Simulation summary

K6HgSe4 (P63mc), (10-10) surface, ending in K over 2 K, from the bulk band edges; r²SCAN+rVV10; E_vac − E_VBM 3.15 eV
cryolite-type ScNa3F6, self-trapped hole (STH); r2SCAN; trapping energy 2.26 eV; level energy relative to the VBM (E − E_VBM) 5.34 eV; lattice distortion energy 3.08 eV
rutile (TiO2), interstitial zinc atom (Zn_i); HSE06 (remark: further charges may be stable); zero-phonon energy for hole capture at a centre of charge +1 3.22 eV; relaxation energy for hole capture in charge state +1 0.86 eV; mean phonon energy ħω for hole capture at q = +1 82 meV; lower limit of the Huang-Rhys parameter for hole capture at q = +1 10.4; classical activation barrier to radiationless hole capture at a centre of charge +1 1.63 eV; peak emission energy Eem for hole capture at charge +1 (if radiative) 2.36 eV
Co21Ge2B6 (Fm-3m), neutral vacancy on the boron sublattice (VB), B-rich; r2SCAN; formation energy of the unrelaxed defect 1.98 eV; variation of the total magnetic moment 3.2 μB